Simulation summary

Formula & Case & Theory & Remark & Isotropic hyperfine parameter a for ¹¹B [MHz] & b(¹¹B) (A∥ = a + 2b) [MHz] & Boron-11 quadrupole coupling constant (QCC) [MHz] & Local spin population from Voronoi analysis [electrons] \\
\hline
c-BN & B$_{i}$, charge +2, spin 1/2, about C3v symmetry, nucleus: B with 3 N at 1.48 Å and 3 B at 1.72 Å, part of the defect and with the most spin & PBEsol on HSE06 geometries & this charge is never the stable one & 38.3 & 47.7 & -1.65 & 0.469 \\